Crystal  System  Theory  Remark  Principal value of A(⁶⁹Ga) closest to zero [MHz]  ⁶⁹Ga principal hyperfine coupling constant (second largest in magnitude) [MHz]  Principal value of A(⁶⁹Ga) with the greatest magnitude [MHz]
GaN  N self-interstitial, charge +2, spin 1/2, about C1 symmetry, nucleus: Ga with 4 N at 1.88 to 2.05 Å, 2.7 Å from the atom with the most spin  HSE06 hybrid DFT  the isotropic part lacks core polarization  42.2  42.5  102